{"formula": "homogeneous gas reaction IrH(PF₃)₄ + CH₃ → Ir(PF₃)₄ + CH₄ (abstraction route)", "xc": "ωB97X-D3(BJ)", "length of the reacting Ir–H bond in the first reactant [angstrom]": 1.63, "Mayer bond order of the reacting Ir-H bond in the first reactant": 0.72, "Hirshfeld charge of Ir in the first reactant [e]": -0.23}